rhombohedral HAlS2 (R3m) by PET-OMAD-S (machine-learned potential) -> atomic volume 16.2 Å3/atom
rhombohedral LiGeF3 (R3m) by DFT (PBEsol) -> atomic volume 13.3 Å3/atom
trigonal Cu2NaKSe2 (P-3m1) by HISS -> atomic volume 22.2 Å3/atom
trigonal CuAg2Pt3 (P-3m1), uniaxial strain ∥ [11-20]: +1% by DFT (r2SCAN) -> atomic volume 15.3 Å3/atom
wurtzite SiGe, (0001)-plane biaxial strain: -2.4% by DFT (r2SCAN) -> atomic volume 20.4 Å3/atom
tetragonal MnN, uniaxial strain ∥ [110]: -1.5% by MACE-MPA-0 (machine-learned potential) -> atomic volume 9.0 Å3/atom
monoclinic GaAl2Zn6V3 (C2/m) by r2SCAN+D3(BJ) -> atomic volume 13.4 Å3/atom
trigonal Be2LiNaAs2 (P-3m1) by DFT (r2SCAN) -> atomic volume 17.1 Å3/atom